Computed values

| Formula | System | Theory | Remark | Adsorption energy, defined as E(adsorbate/surface) − E(surface) − E(free adsorbate) [eV] |
|---|---|---|---|---|
| SO2 on hydroxylated α-cristobalite SiO2(101) with 4.9 Q3 silanols per nm² | molecularly adsorbed at 0.61 per nm² | RPBE-D3//r2SCAN+rVV10 | the same calculation in r2SCAN+rVV10 missed its lab check | -0.40 |